Calculated properties

Cu replacing Au (CuAu) in SnAg2Au (space group I-4m2, #119) (substitution level 1/8) was studied in r2SCAN meta-GGA, where its DOS within ~0.4 eV of EF equals 0.245 states/eV per atom.

hexagonal Laves phase V2Ta was studied in DFT-LDA, where its DOS within ~0.4 eV of EF equals 1.015 states/eV per atom.

A neutral Pd-on-Sc antisite in Sc3Rh2PdGa3 (space group P31m) (27-atom cell) was studied in DFT (PBEsol), where its DOS within ~0.4 eV of EF equals 0.593 states/eV per atom.

Ir7Ta (space group Fm-3m, #225) was studied in DFT (PBEsol), where its DOS within ~0.4 eV of EF equals 0.736 states/eV per atom.

ZnAg2AsS4 (space group I-4, #82) was studied in DFT-LDA, where its DOS within ~0.4 eV of EF equals 0.302 states/eV per atom.

Within rMS-RPBEl, AgCa2 (space group P-62m, #189) is found to have a DOS within ~0.4 eV of EF of 0.675 states/eV per atom.

Within DFT-LDA, Sr2CuPd (space group Cm) is found to have a DOS within ~0.4 eV of EF of 0.582 states/eV per atom.

A neutral Ga vacancy (VGa) in GaPtSi (space group F-43m, #216) (supercell size: 48 atoms) was studied in r2SCAN meta-GGA (remark: doubtful), where its DOS within ~0.4 eV of EF equals 0.397 states/eV per atom.

B2 PdCu (space group Pm-3m) was studied in r2SCAN meta-GGA (remark: doubtful: the average over energy may be far from the value at the Fermi level itself, and can even change the other way), where its DOS within ~0.4 eV of EF equals 1.086 states/eV per atom.

Ir3Ca2O8 (space group R-3m, #166) was studied in optB88-vdW, where its DOS within ~0.4 eV of EF equals 0.569 states/eV per atom.

Bi substituting for Si (site 1 of 3) in PtNi2Si3 (space group R3m) (1 in 12) was studied in DFT-LDA, where its DOS within ~0.4 eV of EF equals 0.408 states/eV per atom.

The neutral B interstitial (B_i) in Al3Rh2Ru (space group P4/mmm, #123) (supercell size: 24 atoms) was studied in TM, where its DOS within ~0.4 eV of EF equals 0.248 states/eV per atom.